Simulation summary

At the DFT-PBE level, a neutral niobium monovacancy in ordered Ta0.5Nb0.5C (space group P-6m2) (32-atom cell) shows a mean radial shift ⟨Δr⟩ of the defect's first neighbours (negative if inward) of 0.078 Å and a greatest distance moved by any host atom of 0.171 Å.
According to rev-vdW-DF2, a neutral lead monovacancy in litharge (PbO) (32-atom cell) has a mean radial shift ⟨Δr⟩ of the defect's first neighbours (negative if inward) of 0.198 Å and a greatest distance moved by any host atom of 0.200 Å.
According to DFT-r2SCAN, a neutral hafnium monovacancy in ordered Hf0.5Zr0.5O2 (space group P-4m2) (24-atom cell) has a mean radial shift ⟨Δr⟩ of the defect's first neighbours (negative if inward) of 0.028 Å and a greatest distance moved by any host atom of 0.277 Å.
According to DFT-r2SCAN, a neutral As-on-Ga antisite in In2GaAs2Sb (space group P3m1) (24-atom cell) has a mean radial shift ⟨Δr⟩ of the defect's first neighbours (negative if inward) of 0.083 Å and a greatest distance moved by any host atom of 0.124 Å.
At the DFT-r2SCAN level, a neutral magnesium-on-titanium antisite defect in Mg2TiSiO6 (space group R3) (40-atom cell) shows a mean radial shift ⟨Δr⟩ of the defect's first neighbours (negative if inward) of 0.075 Å and a greatest distance moved by any host atom of 0.101 Å.
According to DFT-PBEsol, a neutral Zr-on-Hf antisite (site 2 of 2) in Hf3ZrO8 (space group I-42m) (24-atom cell) has a mean radial shift ⟨Δr⟩ of the defect's first neighbours (negative if inward) of 0.016 Å and a greatest distance moved by any host atom of 0.017 Å.
At the DFT-PBEsol level, a neutral tantalum-on-tin antisite defect in ordered Ta3Sn0.5Ge0.5 (space group Pm-3) (32-atom cell) shows a mean radial shift ⟨Δr⟩ of the defect's first neighbours (negative if inward) of -0.029 Å and a greatest distance moved by any host atom of 0.029 Å.
According to DFT-PBEsol, a neutral selenium monovacancy in ordered Cd0.5Hg0.5S0.5Se0.5 (space group R3m) (28-atom cell) has a mean radial shift ⟨Δr⟩ of the defect's first neighbours (negative if inward) of -0.379 Å and a greatest distance moved by any host atom of 0.731 Å.